a-InGaZnO₄ (low density, 4.75 g/cc), O atom (neighbours Ga at 1.79 Å (which has 4 O), Ga at 1.80 Å (3 O); 2.81 Å from the defect) at an O vacancy holding one H (charge -1; as H on metal; the missing O was bonded to 2 In, 1 Ga and 1 Zn; nearest metals Ga at 1.7 Å, Zn at 2.6 Å, In at 2.6 Å, In at 3.0 Å and Zn at 3.4 Å) / HSE06 on r2SCAN geometries (remark: such values missed their lab check; a learned potential made the glass; it may ionize in a larger cell; metals trap two of the electrons, and in HSE06 such forms are almost never as stable as charge +1; includes a lasting rearrangement of the glass) / oxygen-17 quadrupolar coupling C_Q -6.69 MHz / asymmetry parameter of the nuclear quadrupole interaction 0.61